With r²SCAN+rVV10, we obtain for monoclinic Ba4Si3Br2 (P2_1/c, #14) an average Bader charge of Ba of 1.26 e, an average Bader charge of Si of -1.14 e and an average Bader charge of Br of -0.81 e.

Calculations on monoclinic SbO2F (Cc, #9) with r²SCAN shifted to the HSE06 gap yield a direct optical absorption onset E_onset at 1 μm⁻¹ of 3.46 eV, a calculated excess of the optical onset over the energy gap of 0.23 eV, a direct optical absorption onset E_onset at 10 μm⁻¹ of 4.25 eV, an α_dir(589 nm) of 0.00 per μm and a theoretical maximum power conversion efficiency of a 0.5 μm thick solar cell from direct absorption of 1.5 %.

With r²SCAN+rVV10, we obtain for C22H29BO4 (P1) a 2p orbital population per C atom (occupied states) of 2.9, a centroid of the occupied C 2p PDOS (E_VBM = 0) of -4.71 eV, a 1s orbital population per H atom (occupied states) of 0.7, a centroid of the occupied H 1s PDOS (E_VBM = 0) of -5.05 eV, a 2p orbital population per B atom (occupied states) of 1.2 and a centroid of the occupied B 2p PDOS (E_VBM = 0) of -4.82 eV.

With HSE, we obtain for monoclinic La4FeCl5 (C2/m, #12) a calculated band gap Eg of 0.00 eV.

With HSE, we obtain for monoclinic Tl3NdBi2S6 (C2/m, #12) (remark: 4f levels left out) a calculated minimum direct energy gap of 1.95 eV.

With r²SCAN, we obtain for orthorhombic Hf3Co4Si4 (Immm, #71) a 5d orbital population per Hf atom (occupied states) of 3.3, a centroid of the occupied Hf 5d PDOS (EF = 0) of -3.00 eV, a 3d orbital population per Co atom (occupied states) of 7.9, a centroid of the occupied Co 3d PDOS (EF = 0) of -2.03 eV, a 3p orbital population per Si atom (occupied states) of 3.0 and a centroid of the occupied Si 3p PDOS (EF = 0) of -3.85 eV.

Calculations on C3H7NO (P-1) with r²SCAN+rVV10 yield a volume per atom of 7.9 Å³/atom.

With r²SCAN, we obtain for Zr2Fe3Al (R-3m) a plasma energy ħω_p of 2.70 eV, a vF,rms of 2.32 ×10⁵ m/s, a figure of merit ρ0λ of 17.0 ×10⁻¹⁶ Ω m², a smallest principal plasma frequency of 2.64 eV, a largest principal value of ωp of 2.73 eV and a ρλ product along the best axis of 16.2 ×10⁻¹⁶ Ω m².

With r²SCAN, we obtain for V6PtGa (Pm-3) a vanadium electric field gradient (Vzz) of -1.78 ×10²¹ V/m², a quadrupole asymmetry parameter for vanadium of 0.74, an absolute value of eQV_zz/h at the vanadium nucleus of 2.24 MHz, a highest ν_NQR(V) of 0.451 MHz, a gallium electric field gradient (Vzz) of 0.22 ×10²¹ V/m² and a quadrupole asymmetry parameter for gallium of 0.00.

With r²SCAN, we obtain for rhombohedral Mg4Pd3As (R-3m, #166) a ρλ product along the least favorable axis of 13.5 ×10⁻¹⁶ Ω m².

Calculations on orthorhombic ScZr2Rh5 (Pbam, #55) with r²SCAN yield a CIELAB lightness of 78, a CIELAB red-green coordinate a* of 2, a color parameter b* of 2 and a chroma (C*ab) of 3.

Calculations on tetragonal Zr5Fe4Ag (P4/mmm, #123) with r²SCAN yield an interband part of Im ε(ω) at a photon energy of 3 eV of 17 and an interband part of Im ε(ω) at a photon energy of 5 eV of 9.9.

Calculations on tetragonal HfSbAs (P4/nmm, #129) with r²SCAN yield an average QTAIM atomic volume of Hf of 14.5 Å^3, an average QTAIM atomic volume of Sb of 28.4 Å^3 and an average QTAIM atomic volume of As of 20.6 Å^3.

Calculations on Cu3Ag (Pmmm) with r²SCAN yield a spectral reflectance R(λ) at 450 nm of 58 %, a spectral reflectance R(λ) at 550 nm of 68 %, a spectral reflectance R(λ) at 633 nm of 76 % and a spectral reflectance R(λ) at 650 nm of 79 %.

Calculations on tetragonal AcTeCl (P4/nmm, #129) with r²SCAN+rVV10 yield an average electron effective mass of 0.38 m_e.

With r²SCAN+rVV10, we obtain for Te2I (Pnma) an average Bader charge of Te of 0.18 e and an average Bader charge of I of -0.35 e.

Calculations on Rb4CePu3S8 (R-3m) with r²SCAN+rVV10 yield a net spin moment of 1.00 μB per atom.

With r²SCAN, we obtain for triclinic Sc11Sb3O24 (P1, #1) a first-neighbor distance r(Sb–O) of 1.94 angstrom and a first-neighbor distance r(Sc–O) of 2.00 angstrom.

Calculations on monoclinic ScHfTi2N4 (P2/m, #10) with r²SCAN yield a modulus of rigidity of 186 GPa, a modulus of elasticity of 452 GPa, a Poisson coefficient of 0.22, a D_calc of 7.45 g/cc, a bulk modulus of 265 GPa and a universal anisotropy factor AU of 0.06.

With r²SCAN, we obtain for monoclinic SrPuF5 (C2/c, #15) an average electron effective mass of 16.00 m_e.

With r²SCAN, we obtain for orthorhombic AgSe2 (Pnnm, #58) a mean ε2 over 800–2500 nm (interband only, no Drude term) of 7.5.

With r²SCAN, we obtain for Rb2Zn(SeO4)2·6H2O (P21/c) a first-neighbor distance r(H–O) of 0.98 angstrom, a first-neighbor distance r(Se–O) of 1.64 angstrom, a first-neighbor distance r(Zn–O) of 2.03 angstrom and a first-neighbor distance r(Rb–O) of 2.89 angstrom.

Calculations on monoclinic Lu2WO6 (P2/c, #13) with r²SCAN yield a modulus of rigidity of 85.5 GPa, a modulus of elasticity of 221 GPa, a Poisson coefficient of 0.29, a D_calc of 9.75 g/cc, a bulk modulus of 178 GPa and a universal anisotropy factor AU of 0.20.

With r²SCAN, we obtain for orthorhombic Sr3Pd2Zn3 (Cmcm, #63) an average QTAIM atomic volume of Sr of 21.4 Å^3, an average QTAIM atomic volume of Pd of 28.8 Å^3 and an average QTAIM atomic volume of Zn of 25.8 Å^3.

With HSE, we obtain for monoclinic C4H16B10 (C2/c, #15) a calculated minimum direct energy gap of 7.10 eV and a calculated band gap in the presence of spin-orbit coupling of 7.10 eV.

Calculations on Sb3Te2S (P-3m1) with r²SCAN+rVV10 yield a CIELAB lightness of 83, a CIELAB red-green coordinate a* of 0.00, a color parameter b* of -4 and a chroma (C*ab) of 4.

With r²SCAN, we obtain for Y2Ni4ZnAs3 (P-4m2) an ε1 at 633 nm of 1.3 and an imaginary part of the dielectric function at 633 nm of 12.

With r²SCAN, we obtain for orthorhombic LiBeB14 (Imma, #74) a 2p orbital population per B atom (occupied states) of 2.4 and a centroid of the occupied B 2p PDOS (EF = 0) of -4.53 eV.

Calculations on rhombohedral LaZn9In2 (R-3m, #166) with r²SCAN yield a CIELAB lightness of 90, a CIELAB red-green coordinate a* of -1, a color parameter b* of 1 and a chroma (C*ab) of 2.

With r²SCAN+rVV10, we obtain for monoclinic Ti2TaTe6 (C2/m, #12) a 5p orbital population per Te atom (occupied states) of 4.3 and a centroid of the occupied Te 5p PDOS (EF = 0) of -3.07 eV.

Calculations on hexagonal Na2CuAuTe2 (P-6m2, #187) with HSE yield a calculated band gap Eg of 0.16 eV.

Calculations on PbLuCuSe3 (Cmcm) with r²SCAN yield a lead electric field gradient (Vzz) of -8.40 ×10²¹ V/m², a quadrupole asymmetry parameter for lead of 0.66, a lutetium electric field gradient (Vzz) of 2.63 ×10²¹ V/m², a quadrupole asymmetry parameter for lutetium of 0.53, an absolute value of eQV_zz/h at the lutetium nucleus of 222 MHz and a highest ν_NQR(Lu) of 46.2 MHz.